DFT results

GdBiCu2O2Se2 (P4mm); DFT (r2SCAN); hole effective mass in the ab plane 1.4 m_0; c-axis hole effective mass 5.2 m_0